Simulation summary

perovskite scandium chromite (121) / r2SCAN (remark: with the H2O split) / cation-site H₂O adsorption energy: -2.05 eV / ΔΔE_ads(H₂O − NH₃) at a metal/metalloid ion site: -0.45 eV
Mg₂VO₃ (P3̄m1, No. 164) / r2SCAN+U / modulus of elasticity in shear: 125 GPa / modulus of elasticity: 303 GPa
TlCu₂O₂ (110) (Imma, No. 74) / r2SCAN / DFT-r2SCAN adsorption energy of atomic hydrogen: -0.81 eV / DFT-r2SCAN adsorption energy of atomic sulfur: 0.40 eV / r2SCAN-calculated ΔΔE_ads(H − S): -1.21 eV
GdAuTe₂ (P3m1, No. 156) / r2SCAN+rVV10 / mean atomic volume: 30.6 Å3/atom
ureyite (NaCrSi₂O₆) / HSE06 (remark: the magnetic order is undecided) / magnetic moment per atom: 0.30 μ_B/atom
SrBi2O6 (P-31m), gap: HSE06 / the Bethe-Salpeter equation (on r2SCAN's bands) / BSE binding energy of the lowest singlet exciton: 0.519 eV / energy offset ΔE of the lowest optically bright exciton from the lowest singlet state: 71 meV / splitting between the lowest singlet and the first non-dark singlet: 71 meV / total oscillator strength of the lowest bright exciton: 0.83 per nm³ / oscillator strength of the first bright exciton along its strongest polarization direction: 1.2 per nm³ / ΔE_ST: 260.5 meV
Ca2Mn3O8 (R-3m) / r2SCAN / density: 4.12 g/cm3 / decomposition energy ΔE_d (compound minus competing phases): 40 meV atom⁻¹ / cohesive energy (E_coh): 5.30 eV atom⁻¹
Bi₃SbSe₆ (R3m, No. 160) / r2SCAN+rVV10 / incompressibility: 34 GPa
hexagonal GST-124 (R3̄m, No. 166) / r2SCAN+U+rVV10 / calculated smallest direct gap: 0.37 eV
Ag2ZnSnSeS3 (Cm) / r2SCAN / ion-clamped dielectric constant (r²SCAN): 7.41
Sc3RhSi3 (Pnma), compare: mixture / PBEsol against the same mixture relaxed again / formation energy with respect to competing phases (PBEsol): -11 meV atom⁻¹
hexagonal zinc metatitanate (101̄4), against: GaAs / HSE06, as a correction to r2SCAN / ionization potential from the HSE06 hybrid functional: 8.35 eV / HSE06 electron affinity: 3.57 eV
Sr₂Cu₃O₅ (Cmmm, No. 65) / r2SCAN / formation enthalpy: -1.70 eV atom⁻¹
Nb₅Ga (Cmmm, No. 65) / r2SCAN / formation enthalpy: -0.15 eV atom⁻¹
CdSiN₂ (110) (Pna2₁, No. 33) / r2SCAN / surface formation energy: 1.75 J/m^2
Ca₆AuIn₂ (P6̄2m, No. 189) / r2SCAN / density: 3.89 g/cm3 / decomposition energy ΔE_d (compound minus competing phases): 42 meV atom⁻¹ / cohesive energy (E_coh): 2.80 eV atom⁻¹ / density of states at the Fermi energy: 0.70 per eV per atom
ZrNiAu (I4mm, No. 107) / r2SCAN / magnetic moment per atom: 0.00 μ_B/atom
PbSn(BO₃)₂ (101̄4) (R3̄, No. 148) / r2SCAN / surface formation energy: 0.72 J/m^2
tau-boride Nb₂Ni₂₁B₆ (111), without spin polarization / r2SCAN / E_vac − E_F: 4.97 eV
MnFe₃In₂ (Cmmm, No. 65) / r2SCAN / formation enthalpy: 0.17 eV atom⁻¹
Mo₃NiB₃ (Cmcm, No. 63) / r2SCAN / formation enthalpy: -0.52 eV atom⁻¹
Sc₄Pd₂In₅ (P2/m, No. 10) / r2SCAN / formation enthalpy: -0.66 eV atom⁻¹
MnRu₅Ga₄ (P4/mmm, No. 123) / r2SCAN (remark: the magnetic order is undecided) / largest atomic magnetic moment: 3.23 Bohr magnetons / μ_0M: 0.00 T / magnitude of the spin polarisation of the Fermi-level density of states: 0.00 % / energy advantage of parallel spin alignment over the best alternative arrangement: -1 meV per magnetic atom
RhSnS (111̄) (P2₁/c, No. 14) / r2SCAN+rVV10 (remark: may be polar) / surface formation energy: 1.38 J/m^2